Simulation summary

an isolated pair of neutral Al and Si atoms (lowest electronic state found) was studied in scalar-relativistic r²SCAN, where its highest occupied orbital eigenvalue εH at 0.9 Å equals -6.57 eV, its highest occupied orbital eigenvalue εH at 1 Å equals -6.44 eV, its highest occupied orbital eigenvalue εH at 1.1 Å equals -6.27 eV, its highest occupied orbital eigenvalue εH at 1.2 Å equals -6.04 eV, its highest occupied orbital eigenvalue εH at 1.3 Å equals -6.16 eV and its highest occupied orbital eigenvalue εH at 1.4 Å equals -5.85 eV.

Within r²SCAN+rVV10, the etch step (*Si)2(*SiH)SiF + HF(g) → (*Si)(*SiH)SiF2 + *SiH (HF breaking the Si-Si back bond; doped with As; As in place of a subsurface Si, two bonds from the site) on silicon (100) surface in the 2×1 reconstruction with one hydrogen atom at each end of every dimer (1.18 nm² cell) (remark: a state is metallic, and so sensitive to the k-mesh) is found to have a change in outward dipole moment per cell from the initial surface to the transition state of -0.09 e Å, a Hirshfeld charge on the reacting F atom at the transition state of -0.17 e and a Hirshfeld charge on the reacting H atom at the transition state of 0.02 e.

Within PBEsol on HSE06 geometries, Mn on Si's site in β-Si3N4 in P63/m (charge 0, spin 3/2, about Cs symmetry, nucleus: N with 2 Si at 1.75 Å and 1 Mn at 1.80 Å, 1.8 Å from the atom with the most spin) is found to have a ¹⁴N Fermi contact hyperfine constant of -3.80 MHz, a nitrogen-14 anisotropic hyperfine parameter (A∥ − a)/2 of -0.78 MHz, a ¹⁴N quadrupole coupling constant e²qQ/h of -1.30 MHz and an integrated spin magnetization in the atom's Voronoi volume of 0.036 electrons.

interstitial N at the coincidence interface of Si-terminated CoSi2(111) with two sheets of graphene (most stable interstitial site, one solute atom per 1.10 nm², matched at 3:7 surface cells, rotated by 10.9°, graphene strained by 0.1% and 0.1%) was studied in r²SCAN+rVV10 (remark: not checked against measurements; an idealized interface, with no sites tried inside the graphene), where its solute segregation energy from a bulk interstitial position in CoSi2 (negative for binding) equals -1.18 eV.